DFT results

According to rev-vdW-DF2//r²SCAN+rVV10, the reaction N(surface) + 3/2 Cl2(g) → 3 Cl(surface) + 1/2 N2(g) on rearranged bare β-Si₃N₄(0001) after 3-for-1 replacement of nitrogen by chlorine (2.7 N replaced per nm²) (1.50 nm² surface cell) (remark: not checked against measurements; a rebuilt layer, which a real surface needn't reach; its edge-sharing tetrahedra may be unusually reactive) has a mean ΔE_rxn from zero up to this coverage of -6.62 eV. According to transition-state theory with Eckart tunneling on ωB97M-V//ωB97X-D3(BJ), the abstraction SiH(CH₃)₃(g) + OH(g) → SiH(CH₂)(CH₃)₂(g) + H₂O(g) has a high-pressure-limit log₁₀(reaction efficiency per collision) at 100 °C of -3.6, a high-pressure-limit log₁₀(reaction efficiency per collision) at 200 °C of -3.6, a high-pressure-limit log₁₀(reaction efficiency per collision) at 300 °C of -3.5 and a high-pressure-limit log₁₀(reaction efficiency per collision) at 400 °C of -3.5. According to HSE06 on r²SCAN geometries, 4H-SiC:Sb (P63mc, [Sb] = 3.0×10²¹ cm⁻³, 6.25% of Si sites) (neutral dopants periodically arranged on quasi-cubic sites (4 C neighbors, symmetry 3m), undoped lattice constants from r2SCAN, SOC omitted) (remark: this method missed its lab check; another form is close in energy, and other methods may prefer it) has a m*_opt (undoped host, rigid bands, same electron concentration) of 0.497 m_e and a bare plasma energy for the same number of electrons in the rigid bands of the undoped host of 2.90 eV. According to PBE0-D3(BJ) on r²SCAN+rVV10 geometries, the reaction Al-O + HF → Al-F + H-O of one molecule with one Al-O bond in amorphous Al2O3 (at one 1.91 Å bond picked as typical, with the attacked Al bonded to 5 O, and the leaving O to 4 Al at angles of 91°, 92° and 156° to the bond) (remark: a learned potential made the glass; the molecule splits at another bond first; the attacked bond doesn't fully break) has a computed Γ–Γ gap of the periodic cell in the product configuration of 6.47 eV. According to ωB97X-D3(BJ), gaseous SnF2Br2 (name: dibromodifluorotin) has a zero-point energy correction of 0.159 eV, a lowest harmonic vibrational frequency of 70 cm^-1 and a largest harmonic wavenumber of 664 cm^-1. According to rev-vdW-DF2//r²SCAN+rVV10, the reaction O-H* + Ru(dmpd)2 → O-Ru(dmpd)* + Hdmpd (Ru(dmpd)2 = bis(2,4-dimethylpentadienyl)ruthenium) at a full inhibitor layer of acetic acid (bound by AcOH + OH* → C2H3O2* + H2O; 3.4 per nm²), less one molecule per cell, on amorphous SiO₂ surface with an OH density of 4.1 nm⁻² (1.45 nm² supercell) (remark: not checked against measurements; one patch of a glass that a learned potential made; the separated products may be too high; the slab has a lower form) has an overall energy change of reaction from isolated reactants to isolated products of 0.72 eV. According to ωB97X-D3(BJ), gaseous IrI(CO)⁻ (doublet, anion of: carbonyliodoiridium) has a zero-point energy correction of 0.244 eV, a lowest harmonic vibrational frequency of 61 cm^-1 and a largest harmonic wavenumber of 2001 cm^-1. At the LAK on r²SCAN geometries level, an O atom (bonded to 1 In, 1 Ga and 1 Zn; 3.03 Å from the defect) at an O vacancy (charge 0; the missing O was bonded to 1 In and 2 Ga; nearest metals Ga at 1.5 Å, In at 1.9 Å, Ga at 2.7 Å, Zn at 3.2 Å and Zn at 3.3 Å) in amorphous InGaZnO4 of low density (4.75 g/cm³) (remark: such values missed their lab check; a learned potential made the glass) shows a NQCC C_Q for ¹⁷O of 4.92 MHz. At the ωB97M-V/SMD//B3LYP-D4 with no outer waters level, [TiO(C₄H₆O₆)(H₂O)₄]²⁺ in aqueous solution (distorted octahedral, singlet, ligand bound by 1 carboxyl O, protonated at alcohol O ×2 and carboxyl O ×2; ligand, in any protonation state: L-tartrate) shows an IAO net charge q(Ti) of 1.45 e, an intrinsic atomic orbital charge on the L-tartrate ligand of 0.29 e, an IAO-derived charge on the oxo (=O) ligand of -0.54 e, a mean IAO charge of the aqua ligands of 0.20 e and a partial charge on the most positive H atom from intrinsic atomic orbital analysis of 0.456 e. According to r²SCAN+rVV10, magnesium- and germanium-codoped wurtzite AlN, with 25% and 25% of cation sites occupied, respectively (fully relaxed Al₂₄Mg₁₂Ge₁₂N₄₈ supercell, one special quasi-random structure) has an average Z*_Born(N) for directions perpendicular to c of -2.51 e and a mean BEC of N along c of -2.63 e. At the PBE0-D3(BJ)//ωB97X-D3(BJ) level, the gas-phase ion-pair formation e⁻ + 2-C5F8 → CF3CFCCCF3⁺ + F⁻ + e⁻ (parent molecule: octafluoro-2-pentyne) (remark: not checked against measurements) shows a thermochemical threshold E_th(0 K) of 10.32 eV. According to HSE06 on r²SCAN geometries, a Ga atom (bonded to 4 O; 3.66 Å from the defect) at an O vacancy (charge 0; the missing O was bonded to 3 Ga; nearest metals Ga at 1.4 Å, Ga at 1.6 Å, Ga at 2.1 Å, Ga at 3.0 Å and Ga at 3.4 Å) in amorphous Ga₂O₃ (remark: such values missed their lab check; a learned potential made the glass) has a ⁷¹Ga C_Q of -11.9 MHz.